Simulation summary

RuCoCu (P-3m1), (10-10) surface, 8.9 Å film | r²SCAN (remark: doubtful) | electron work function: 4.56 eV
(10-10) Ti3Ir2Zn3 surface (P-62m), 18.1 Å thick layer | HSE | electron work function: 4.06 eV
(001) UMoC2 surface (Pnma), 16.5 Å thick layer | HISS | electron work function: 5.23 eV
Hf3ZrBi2As2 (P3m1), (11-20) surface, 5.9 Å film | WC | electron work function: 3.96 eV
BaMgAu2Zn, film, in (100) orientation,, ~9 Å thick, outermost Au replaced by Cd | MVS | electron work function: 3.11 eV
(11-20) SrCuBi surface (P-6m2), 13.6 Å thick layer | r2SCAN+rVV10+SOC | electron work function: 3.39 eV
(001) VW2 surface (I4/mmm), 13.9 Å thick layer | GGA-PBEsol | electron work function: 4.35 eV
(100) WMo2O6 surface (P42/mnm), 9.8 Å thick layer | GGA-PBEsol | electron work function: 6.05 eV
(010) Sc3Hf2NbN6 surface (C2/m), 14.1 Å thick layer | r²SCAN | electron work function: 2.85 eV
MoNiP (Pnma), (010) surface, 10.9 Å film | HSE | electron work function: 4.65 eV
(110) Heusler ScPd2Sn surface, 11.5 Å thick layer | optB88-vdW | electron work function: 4.05 eV
(001) CoNi2Al2 surface (I4/mmm), 21.5 Å thick layer | GGA-PBEsol | electron work function: 4.88 eV
(010) La2Ru2Ga2C surface (C2/m), 10.6 Å thick layer | HSE | electron work function: 3.48 eV
MgY2Se3, film, in (001) orientation,, around 9 Å in thickness, indices relative to the ordered structure's axes, outermost Y exchanged for Dy | r²SCAN | electron work function: 1.97 eV
CaAu2GaAl (P4/nmm), (100) surface, 4.3 Å film | rev-vdW-DF2 | electron work function: 4.02 eV
Hf3Pd2NiGaAl2, film, in (010) orientation,, t_film ≈ 12 Å, surface ∥ parent {10-10}_hex, Cu replacing the outermost Pd | HSE | electron work function: 3.94 eV
(001) ScAu2Si surface (Cmcm), 13.9 Å thick layer | BEEF-vdW | electron work function: 4.92 eV
aluminium, film, in (0001) orientation,, ~14 Å thick, outermost Al replaced by In | PBEsol+SOC | electron work function: 3.88 eV
Ti2Pd2Ag, film, in (100) orientation,, thickness ≈ 15 Å, indices referred to the ordered cell | HISS (remark: doubtful: the cells may be in different spin or electronic states, so their differences needn't come from the stated change) | electron work function: 4.14 eV
Mg3Y2Au4, (10-10) film, about 8 Å thick (on the ordered crystal's own axes) | HSE12 | electron work function: 3.23 eV
(100) Ag3Al surface (C2/m), 4.0 Å thick layer | GGA-PBEsol (remark: doubtful) | electron work function: 4.36 eV
Hf3TaNb2C6 (C2/m), (010) surface, 9.6 Å film | HSE12s | electron work function: 3.57 eV
(010) TaPd2 surface (Immm), 5.8 Å thick layer | HISS | electron work function: 4.29 eV
(001) Zr3CoGe2 surface (Pnma), 10.4 Å thick layer | HSEsol | electron work function: 4.15 eV